Computed values

compound & space group & system & method & result \\
\hline
MgAg3 & I4/mmm & (100) surface, 8.1 Å film & GGA-PBEsol & mean NN distance 2.841 Å; slab thickness between the outermost nuclei 6.142 Å; minimum atomic pair distance r$_{min}$ 2.828 Å \\
Si$_{3}$C & R3m, no. 160 & (11$\bar{2}$0) slab, 9.9 Å thick layer & GGA-PBEsol & mean NN distance 1.999 Å; slab thickness between the outermost nuclei 9.908 Å; minimum atomic pair distance r$_{min}$ 1.829 Å \\
CoNiSi$_{2}$ & - & (010)-cut slab, thickness ≈ 12 Å, indices referred to the ordered cell, Pt substituted for the outermost Co & GGA-PBEsol & mean NN distance 2.281 Å; thickness t measured between outermost atomic centres 10.83 Å; substituent–host NN distance in the slab 2.309 Å \\
In & Fm$\bar{3}$m, no. 225 & (001) slab, 7.2 Å thick layer & GGA-PBE & mean NN distance 3.345 Å; slab thickness between the outermost nuclei 4.672 Å; minimum atomic pair distance r$_{min}$ 3.345 Å \\